DFT results

* bare Mo(110) vs. β-Si3N4(0001), σ(OH) = 6.0 nm⁻², σ(NH) = 6.0 nm⁻², initial uptake of tricarbonyl(cycloheptatriene)molybdenum with no inhibitor, precursor at 10 Pa: transition-state theory on optB88-vdW//r2SCAN+rVV10 (no better than guessing on published processes) (remark: r2SCAN+rVV10 missed its lab check on sticking probabilities; first steps on ideal surfaces, not a film's selectivity; the limits are for a further step that takes 1 s or no time; the slab has a lower form; this approach missed its lab check on selectivity; uptake on Mo(110) may be too high; uptake on hydroxylated Si3N4 may be too high) lower bound on log10 of the Mo(110):hydroxylated Si3N4 uptake-rate ratio at 150 °C 10.8, lower bound on log10 of the Mo(110):hydroxylated Si3N4 uptake-rate ratio at 250 °C 10.0, lower bound on log10 of the Mo(110):hydroxylated Si3N4 uptake-rate ratio at 350 °C 9.4, upper bound of log10 of the Mo(110)-to-hydroxylated-Si3N4 uptake-rate ratio at 150 °C 11.8, upper bound of log10 of the Mo(110)-to-hydroxylated-Si3N4 uptake-rate ratio at 250 °C 11.8, upper bound of log10 of the Mo(110)-to-hydroxylated-Si3N4 uptake-rate ratio at 350 °C 10.8